Computed values

r2SCAN+rVV10 predicts that the etch step *TiCl + HCl(g) → *TiCl-Cl + H (on 1 O) (HCl splitting its H-Cl bond; once the site has reacted with 1 HCl) on adsorbate-free, TiO2-terminated (001) slab of tetragonal SrTiO3 (1.21 nm² cell) (remark: the saddle covers only a later part of the step; the saddle may be that of another motion) has a Ti-Cl distance at the transition state (a bond that the reaction forms) of 2.73 Å, a Cl-H distance at the transition state (a bond that the reaction breaks) of 1.28 Å and a lower bound on the transition state's imaginary frequency of 148 cm-1.